DFT results

Q: What does r2SCAN give for Pb2O3 (#167)?
A: The E(VB) − E(VB−1) is 0.00 eV.

Task: estimate the r2SCAN result for BeCu2SiS4 (#121).
Answer: E(VB) − E(VB−1) 0.00 eV

Task: estimate the r2SCAN+rVV10 result for C16H10O2S (#2).
Answer: E(VB) − E(VB−1) 0.05 eV

Task: estimate the r2SCAN result for Na5GeAs3 (#14).
Answer: E(VB) − E(VB−1) 0.00 eV

Task: estimate the r2SCAN result for Lu2Ba3O5F2 (#139).
Answer: E(VB) − E(VB−1) 0.00 eV

Q: What does r2SCAN+rVV10 give for AuHgKS2 (#13)?
A: The E(VB) − E(VB−1) is 0.64 eV.

Task: estimate the r2SCAN result for WYN3 (#40).
Answer: E(VB) − E(VB−1) 0.36 eV

Task: estimate the r2SCAN+rVV10 result for AlPSe4 (#112).
Answer: E(VB) − E(VB−1) 0.63 eV

Q: What does r2SCAN+rVV10 give for C20H12Cl2HgN2 (P2/c)?
A: The E(VB) − E(VB−1) is 0.00 eV.

Q: What does r2SCAN give for Ta2Li2O3F6 (#152)?
A: The E(VB) − E(VB−1) is 0.00 eV.

Q: What does r2SCAN+rVV10 give for La5C2Br9 (#62)?
A: The E(VB) − E(VB−1) is 0.00 eV.

Task: estimate the r2SCAN result for BeKAs (#62).
Answer: E(VB) − E(VB−1) 0.00 eV